DFT results

the gas-phase reaction GaCl3(NMe3) → GaCl3 + NMe3 by PBE0-D3(BJ) -> r(Ga-N), leaving ligand, reactant geometry 2.059 Å, total WMBO to the leaving ligand 0.45, k_rel (relaxed force constant) of the bond undergoing dissociation 132 N/m, net charge on the dissociating ligand in the undissociated reactant from Bader analysis 0.17 e, non-ZPE-corrected dissociation energy to fragments in their unrelaxed geometries 210 kJ mol⁻¹
gas-phase reaction Ga(NH2)(NMe2)2 → Ga(NH2)(NMe2) + NMe2 by PBE0-D3(BJ) -> r(Ga-N), leaving ligand, reactant geometry 1.813 Å, total WMBO to the leaving ligand 0.92, k_rel (relaxed force constant) of the bond undergoing dissociation 366 N/m, net charge on the dissociating ligand in the undissociated reactant from Bader analysis -0.56 e, non-ZPE-corrected dissociation energy to fragments in their unrelaxed geometries 314 kJ mol⁻¹
gas-phase reaction GaCl3(NCMe) → GaCl3 + MeCN, NCMe: acetonitrile by PBE0-D3(BJ) -> r(Ga-N), leaving ligand, reactant geometry 2.064 Å, total WMBO to the leaving ligand 0.42, k_rel (relaxed force constant) of the bond undergoing dissociation 92 N/m, net charge on the dissociating ligand in the undissociated reactant from Bader analysis 0.10 e, non-ZPE-corrected dissociation energy to fragments in their unrelaxed geometries 116 kJ mol⁻¹
gas-phase reaction GaCl2(NMe2) → GaCl2 + NMe2 by PBE0-D3(BJ) -> r(Ga-N), leaving ligand, reactant geometry 1.785 Å, total WMBO to the leaving ligand 0.99, k_rel (relaxed force constant) of the bond undergoing dissociation 417 N/m, net charge on the dissociating ligand in the undissociated reactant from Bader analysis -0.46 e, non-ZPE-corrected dissociation energy to fragments in their unrelaxed geometries 309 kJ mol⁻¹
gas-phase reaction GaMe2(NHiPr) → GaMe2 + NHiPr by PBE0-D3(BJ) -> r(Ga-N), leaving ligand, reactant geometry 1.818 Å, total WMBO to the leaving ligand 1.04, k_rel (relaxed force constant) of the bond undergoing dissociation 357 N/m, net charge on the dissociating ligand in the undissociated reactant from Bader analysis -0.56 e, non-ZPE-corrected dissociation energy to fragments in their unrelaxed geometries 373 kJ mol⁻¹
the gas-phase reaction Ga(iPr-fmd)3 → Ga(iPr-fmd)2 + iPr-fmd, iPr-fmd: N,N'-diisopropylformamidinato by PBE0-D3(BJ) -> r(Ga-N), leaving ligand, reactant geometry 2.081 Å, total WMBO to the leaving ligand 0.91, net charge on the dissociating ligand in the undissociated reactant from Bader analysis -0.61 e, non-ZPE-corrected dissociation energy to fragments in their unrelaxed geometries 402 kJ mol⁻¹